gaseous Pt(CO)3(PMe3)⁺, doublet, cation of: tricarbonyl(trimethylphosphine)platinum by ωB97X-D3(BJ) → shortest central atom–ligand distance d(Pt–C) 1.973 Å, maximum Pt–C distance (central atom to ligand) 2.026 Å, interatomic distance d(Pt-P) 2.338 Å, smallest carbon–platinum–carbon angle 96 degrees, largest angle subtended at Pt by two C atoms 153 degrees, smallest C–Pt–P bond angle 90 degrees